Simulation summary

a constant relaxation time in r2SCAN with spin-orbit coupling run on InSbSi2Te6 (R3), temperature: 300, doping: 20 finished: Seebeck coefficient with 10²⁰ electrons per cm³ at 300 K from the bands alone = -140 μV/K, Seebeck coefficient with 10²⁰ holes per cm³ at 300 K from the bands alone = 237 μV/K